DFT results

Sr3HoRhO6 (space group R-3c); DFT-r2SCAN; strontium phonon band centre 145 cm-1; holmium phonon band centre 154 cm-1; rhodium phonon band centre 252 cm-1; oxygen phonon band centre 391 cm-1
Sr2P2TeO9 (space group P-1); DFT-r2SCAN; strontium phonon band centre 123 cm-1; phosphorus phonon band centre 637 cm-1; tellurium phonon band centre 185 cm-1; oxygen phonon band centre 483 cm-1
SrMg2FeH8 (space group P-3m1); DFT-r2SCAN; strontium phonon band centre 112 cm-1; magnesium phonon band centre 252 cm-1; iron phonon band centre 281 cm-1; hydrogen phonon band centre 1081 cm-1
Ba3SrSn2 (space group Ibam); DFT-r2SCAN; average phonon frequency 75 cm-1; θ_D (from mean phonon frequency) 145 K; largest gap in the phonon spectrum 0 cm-1; zero-point energy 14.0 meV atom⁻¹; specific isochoric heat capacity c_v at T = 298 K 0.200 J/(g K)
alpha-germanium telluride (space group R3m); r2SCAN+rVV10; germanium phonon band centre 114 cm-1; tellurium phonon band centre 96 cm-1
Pd5Al3 (space group Pbam); DFT-r2SCAN; palladium phonon band centre 135 cm-1; aluminum phonon band centre 255 cm-1
Sr3NF3 (space group Pm-3m); DFT-r2SCAN; strontium phonon band centre 135 cm-1; nitrogen phonon band centre 365 cm-1; fluorine phonon band centre 198 cm-1
Cs4Pa3O10 (space group I4/mmm); DFT-r2SCAN; cesium phonon band centre 81 cm-1; protactinium phonon band centre 146 cm-1; oxygen phonon band centre 295 cm-1
Mg3RuO6 (space group R-3); DFT-r2SCAN; average phonon frequency 369 cm-1; θ_D (from mean phonon frequency) 708 K; largest gap in the phonon spectrum 62 cm-1; zero-point energy 68.7 meV atom⁻¹; specific isochoric heat capacity c_v at T = 298 K 0.701 J/(g K)
Bi3FeO7 (space group P2_1); r2SCAN+U; average phonon frequency 286 cm-1; θ_D (from mean phonon frequency) 549 K; largest gap in the phonon spectrum 7 cm-1; zero-point energy 53.3 meV atom⁻¹; specific isochoric heat capacity c_v at T = 298 K 0.286 J/(g K)
SrCuSn2 (space group Cmcm); DFT-r2SCAN; strontium phonon band centre 99 cm-1; copper phonon band centre 126 cm-1; tin phonon band centre 108 cm-1
calcite-type AlBO3 (space group R-3c); DFT-r2SCAN; aluminum phonon band centre 406 cm-1; boron phonon band centre 921 cm-1; oxygen phonon band centre 584 cm-1
Sr3CaPtO6 (space group R-3c); DFT-r2SCAN; strontium phonon band centre 144 cm-1; calcium phonon band centre 263 cm-1; platinum phonon band centre 193 cm-1; oxygen phonon band centre 392 cm-1
Cu2Cr3GeS8 (space group R-3m); DFT-r2SCAN; copper phonon band centre 142 cm-1; chromium phonon band centre 229 cm-1; germanium phonon band centre 158 cm-1; sulfur phonon band centre 274 cm-1
Ba6SnNb4O18 (space group R-3m); DFT-r2SCAN; barium phonon band centre 106 cm-1; tin phonon band centre 216 cm-1; niobium phonon band centre 257 cm-1; oxygen phonon band centre 393 cm-1
Cu2ZnSiTe2Se2 (space group C2); DFT-r2SCAN; copper phonon band centre 125 cm-1; zinc phonon band centre 133 cm-1; silicon phonon band centre 324 cm-1; tellurium phonon band centre 121 cm-1; selenium phonon band centre 157 cm-1
Sr2Bi2Ti2OF2 (space group I4/mmm); DFT-r2SCAN; strontium phonon band centre 125 cm-1; bismuth phonon band centre 86 cm-1; titanium phonon band centre 206 cm-1; oxygen phonon band centre 386 cm-1; fluorine phonon band centre 246 cm-1
ZrVSi2O7 (space group C2); r2SCAN+U; zirconium phonon band centre 227 cm-1; vanadium phonon band centre 230 cm-1; silicon phonon band centre 591 cm-1; oxygen phonon band centre 500 cm-1
kieserite-type NiSeO4·H2O; r2SCAN+U; nickel phonon band centre 215 cm-1; hydrogen phonon band centre 1702 cm-1; selenium phonon band centre 342 cm-1; oxygen phonon band centre 461 cm-1
tantalum pentoxide (space group C2/m); r2SCAN+rVV10; tantalum phonon band centre 188 cm-1; oxygen phonon band centre 439 cm-1
Bi8Se9 (space group R-3m); r2SCAN+rVV10; average phonon frequency 97 cm-1; θ_D (from mean phonon frequency) 186 K; largest gap in the phonon spectrum 0 cm-1; zero-point energy 18.1 meV atom⁻¹; specific isochoric heat capacity c_v at T = 298 K 0.174 J/(g K)
Zn5SeS4 (space group I-4m2); DFT-r2SCAN; zinc phonon band centre 150 cm-1; selenium phonon band centre 167 cm-1; sulfur phonon band centre 273 cm-1
NiGaS2 (space group I2_12_12_1); DFT-r2SCAN; nickel phonon band centre 150 cm-1; gallium phonon band centre 174 cm-1; sulfur phonon band centre 284 cm-1
La4MnOS6 (space group P6_3mc); DFT-r2SCAN; lanthanum phonon band centre 110 cm-1; manganese phonon band centre 130 cm-1; oxygen phonon band centre 350 cm-1; sulfur phonon band centre 208 cm-1